Computed values

formula  space group  system  theory  result
LiF  Fm-3m  partner: Li(001), face: (1 1 0)  PET-OMAD, on a structure that it relaxed and DFT didn't  work of adhesion to Li(001) by a learned potential, on a structure that it relaxed and DFT didn't 0.89 J/m²; wetting ratio with Li(001) by a learned potential, on a structure that it relaxed and DFT didn't 1.06; energy of the interface with Li(001) by a learned potential, on a structure that it relaxed and DFT didn't 0.38 J/m²
Mn4Co7Si4  P-43m  -  r2SCAN  magnetic moment 1.23 μB/atom